Simulation summary

Boron incorporated on the silicon sublattice paired with chlorine incorporated on the carbon sublattice in 4H-SiC (P6<sub>3</sub>mc) (4H polytype, charge +1, spin 1/2, on the hexagonal site of C and the quasi-cubic site of Si, about C1 symmetry, nucleus: Cl with 3 Si at 2.20 to 2.48 Å and 1 B at 2.36 Å, part of the defect, 2.48 Å from the atom with the most spin) was studied in HSE06 (remark: the isotropic part lacks core polarization; in a test radical the isotropic part was over 25% off the all-electron value), where its ³⁵Cl HFC tensor principal component (smallest in magnitude) equals 57.5 MHz, its ³⁵Cl A-tensor eigenvalue with the middle absolute value equals 57.9 MHz and its largest-magnitude principal component of A(³⁵Cl) equals 62.9 MHz.